Crystal & Case & Theory & Remark & Gallium-71 quadrupolar coupling C_Q [MHz] \\
\hline
non-crystalline In–Ga–Zn oxide with [In]:[Ga]:[Zn] = 1:1:4 & Ga atom (bonded to 4 O; 2.50 Å from the defect) at interstitial H (charge -1; as a hydroxyl; nearest metals Ga at 2.5 Å, Zn at 2.6 Å, Zn at 2.6 Å, In at 2.6 Å and Zn at 2.7 Å) & LAK on r2SCAN geometries & such values missed their lab check; a learned potential made the glass; it may ionize in a larger cell; metals trap two of the electrons, and in HSE06 such forms are almost never as stable as charge +1 & -6.0 \\
InGaZnO$_4$ with an amorphous structure & Ga atom (bonded to 5 O; 3.43 Å from the defect) at interstitial H (charge -1; as H on metal; nearest metals Zn at 1.7 Å, In at 1.8 Å, Ga at 2.9 Å, Zn at 3.0 Å and In at 3.2 Å) & LAK on r2SCAN geometries & such values missed their lab check; a learned potential made the glass; usually not the lowest form at this charge; includes a lasting rearrangement of the glass & 23.0 \\
amorphous In-Ga-Zn oxide (In:Ga:Zn = 1:2:1) & Ga atom (bonded to 4 O; 2.83 Å from the defect) at interstitial H (charge -1; as a hydroxyl; nearest metals Ga at 2.5 Å, Ga at 2.6 Å, Zn at 2.6 Å, In at 2.8 Å and Ga at 2.8 Å) & LAK on r2SCAN geometries & such values missed their lab check; a learned potential made the glass; it may ionize in a larger cell; metals trap two of the electrons, and in HSE06 such forms are almost never as stable as charge +1 & 22.3 \\
amorphous In-Ga-Zn oxide (In:Ga:Zn = 1:3:2) & Ga atom (bonded to 4 O at 1.77 to 1.89 Å), defect-free, quenched sample 5 & r2SCAN with semicore states & such values missed their lab check; a learned potential made the glass & -21.5 \\